{"compound": "tetragonal Pt₈Sn", "space_group": "I4/mmm", "method": "SevenNet-l3i5 (machine-learned potential)", "volume per atom [Å³ per atom]": 16.2}
{"compound": "monoclinic Ta₃WMo", "space_group": "C2/m", "method": "SevenNet-0 (machine-learned potential)", "volume per atom [Å³ per atom]": 17.3}
{"compound": "BaGaSnH", "space_group": "P3m1", "method": "DFT-r2SCAN", "volume per atom [Å³ per atom]": 24.3}
{"compound": "orthorhombic La₂IrPd", "space_group": "Amm2", "method": "DFT-PBEsol", "volume per atom [Å³ per atom]": 23.6}
{"compound": "rhombohedral Sc₄IrCu₂Al", "space_group": "R3̄m", "method": "DFT-r2SCAN", "volume per atom [Å³ per atom]": 17.5}
{"compound": "monoclinic Ga₆In₂As₇Sb", "space_group": "Cm", "method": "DFT-PBEsol", "volume per atom [Å³ per atom]": 24.9}
{"compound": "trigonal SrIrGaO₆", "space_group": "P312", "method": "DFT-r2SCAN", "volume per atom [Å³ per atom]": 13.6}
{"compound": "tetragonal Mo₃MnRu₂", "space_group": "P4/mmm", "method": "DFT-PBEsol", "volume per atom [Å³ per atom]": 13.9}
{"compound": "WRhAl2", "space_group": "Cmmm", "method": "DFT-r2SCAN", "volume per atom [Å³ per atom]": 14.3}
{"compound": "orthorhombic GdPd₂Si₂", "space_group": "Fmmm", "method": "SevenNet-0 (machine-learned potential)", "volume per atom [Å³ per atom]": 17.4}
{"compound": "rhombohedral KRuO₃", "space_group": "R3̄m", "method": "DFT-r2SCAN", "volume per atom [Å³ per atom]": 14.2}
{"compound": "rhombohedral Al₆PAs₅", "space_group": "R3", "method": "DFT-r2SCAN", "volume per atom [Å³ per atom]": 22.4}